Calculated properties

compound, symmetry, theory, result
Co4YNaO8, "F-43m, cubic", DFT-r2SCAN, volume per atom 10.5 A^3/atom
VZr2HfS8, "C222, orthorhombic", DFT-PBEsol, N(E) within ~0.4 eV of EF 0.377 states/eV per atom; electron spin polarization in an energy window around EF 68.63 %; largest on-site spin moment 1.020 μB
Cs2CrClBr5, I4mm, DFT-PBEsol, N(E) within ~0.2 eV of EF 1.019 states/eV per atom; electron spin polarization in an energy window around EF 76.28 %; largest on-site spin moment 2.120 μB
VInO3, P63/mmc, MACE-MPA-0 (machine-learned potential), bulk modulus B 157 GPa